First-principles data

crystal & symmetry & case & functional & remark & result \\
\hline
copper dialuminide (CuAl₂) & I4/mcm & randomly placed Zr atoms on Al sites, concentration 4% on the aluminum sublattice, 2.9 per 100 sites overall & GGA-PBEsol & many defects may have changed form on relaxing & density 4.66 g/cm³; volume change from the perfect crystal with as many sites (uncertain by 0.5 points or more) 1.0 % \\
tetragonal (P42/nmc) HfO2 with Be on 3.12% of the cation sites and compensating vacancies on 1.56% of the O sites & - & clamped to the polar phase's (111) plane at -2% biaxial strain, in its own lowest orientation, one quasi-random Hf31BeO63 cell & r2SCAN+rVV10 & the tetragonal cell is distorted, and is tetragonal only on average & density 10.384 g/cm³; effective polar phonon frequency 261 cm-1 \\
rhodium (Rh) & Fm3̄m & randomly placed As atoms on Rh sites, 2.9 defects per 100 lattice sites & GGA-PBEsol & - & density 12.6 g/cm³; volume change from the perfect crystal with as many sites (uncertain by 0.5 points or more) 0.3 % \\
solid Os(C5Me5)(C11H11) (C11H11 has SMILES Cc1ccc(C)[c-]2cccc12) & - & molecular solid in P21/c, primitive cell of 4 formula units, assumed to pack like the corresponding ruthenium compound & rev-vdW-DF2 & - & density 1.839 g/cm³; lattice constant along the unique axis 13.960 Å \\
titanium nitride (TiN) & Fm3̄m & randomly placed F atoms on N sites, concentration 6% on the nitrogen sublattice, 2.9 per 100 sites overall & GGA-PBEsol & - & density 5.46 g/cm³; volume change from the perfect crystal with as many sites (uncertain by 0.5 points or more) 1.4 % \\
Co2Si & Pnma & antisite disorder, long-range order parameter 0.74, where 1 is ordered and 0 random, begun with parallel moments & GGA-PBEsol & - & density 7.75 g/cm³; volume change from the perfect crystal with as many sites (uncertain by 0.5 points or more) 2.0 % \\
copper (Cu) & Fm3̄m & randomly placed As atoms on Cu sites, 12.0 defects per 100 lattice sites & GGA-PBEsol & - & density 9.02 g/cm³; volume change from the perfect crystal with as many sites (uncertain by 0.5 points or more) 6.1 % \\
OsOF₅(cr) & - & molecular crystal, space group Pna2_1, Z = 4 & rev-vdW-DF2 & - & density 5.055 g/cm³; shortest lattice constant 4.973 Å; middle lattice constant 8.559 Å; longest lattice constant 9.300 Å; lowest optical phonon wavenumber at Γ 27 cm-1 \\
solid Os(cod)(C6H4F2) (C6H4F2 has SMILES Fc1ccc(F)cc1) & - & molecular crystal, sp. gr. P212121, primitive cell with 4 formula units, hypothetical packing borrowed from the Ru analogue & rev-vdW-DF2 & - & density 2.359 g/cm³; shortest lattice constant 6.334 Å; middle lattice constant 7.655 Å; longest lattice constant 23.953 Å \\
gadolinium- and titanium-doped Pca2_1 Hf₀.₅Zr₀.₅O₂ with the two dopants on 6.25% and 3.12% of the cation sites respectively and 1.56% of the O sites vacant for charge compensation & - & 0 GPa, Zr₁₅Hf₁₄Gd₂TiO₆₃ quasirandom supercell, single configuration & r2SCAN+rVV10 & - & density 8.019 g/cm³; effective polar phonon frequency 291 cm-1 \\
P21/c monoclinic phase of ZrO₂ with Sn dopants occupying 6.25% of cation sites & - & 0% biaxial strain relative to the polar phase's (111) plane, lowest-energy orientation for this phase, one Zr₃₀Sn₂O₆₄ SQS cell & r2SCAN+rVV10 & the monoclinic phase is strongly distorted & density 5.833 g/cm³; effective polar phonon frequency 288 cm-1 \\
solid La(C9H15O2)3(phen) (C9H15O2 has SMILES CC(C)C(=O)C=C([O-])C(C)C) & - & molecular crystal, space group P21/c, 4 formula units per primitive cell, hypothetical packing copied from the Dy analogue & rev-vdW-DF2 & - & density 1.326 g/cm³; lattice constant along the unique axis 24.538 Å \\
polar orthorhombic (Pca21) HfO2 with Y on 12.5% of the cation sites and compensating vacancies on 3.12% of the O sites, with the dopants filling adjacent cation planes in turn, normal to the polar phase's b axis & - & stress-free, Hf28Y4O62 cell & r2SCAN+rVV10 & - & density 9.761 g/cm³; effective polar phonon frequency 293 cm-1 \\
solid Fe(C20H28) (C20H28 has SMILES CC(C)(C)C([c-]1cccc1)C([c-]1cccc1)C(C)(C)C) & - & Pbca molecular crystal, 8 f.u. per primitive cell & rev-vdW-DF2 & - & density 1.364 g/cm³; shortest lattice constant 8.530 Å; middle lattice constant 15.269 Å; longest lattice constant 24.252 Å \\
a-Co₃₅Ti₆₅ & - & melt-quenched, aligned starting moments & GGA-PBEsol & a learned potential made the glass & density 6.09 g/cm³ \\
aluminum (Al) & Fm3̄m & randomly placed S atoms on Al sites, 5.8 defects per 100 lattice sites & GGA-PBEsol & many defects may have changed form on relaxing & density 2.74 g/cm³; volume change from the perfect crystal with as many sites (uncertain by 0.5 points or more) 2.0 % \\
solid Pr(phen)(S2CNEt2)3 & - & molecular crystal, space group P21/c, 4 formula units per primitive cell & rev-vdW-DF2 & - & density 1.555 g/cm³; lattice constant along the unique axis 10.708 Å \\
solid In2(C8H15N2)2(Me)4 (C8H15N2 has SMILES CC(C)(C)N=C1CCC[N-]1) & - & molecular crystal, space group P21/c, 4 formula units per primitive cell, hypothetical packing copied from the Al analogue & rev-vdW-DF2 & the real compound may be bridged, and far less volatile & density 1.578 g/cm³; lattice constant along the unique axis 18.308 Å \\
a-W₇₂B₁₈N₁₀ & - & melt-and-quench method & GGA-PBEsol & a learned potential made the glass & density 17.2 g/cm³ \\
tetragonal P42/nmc HfO₂ co-doped with La on 12.5% of cation sites and F on 6.25% of anion sites & - & 0 GPa, Hf₂₈La₄O₆₀F₄ quasirandom supercell, single configuration & r2SCAN+rVV10 & the tetragonal cell is distorted, and is tetragonal only on average & density 9.851 g/cm³; effective polar phonon frequency 252 cm-1 \\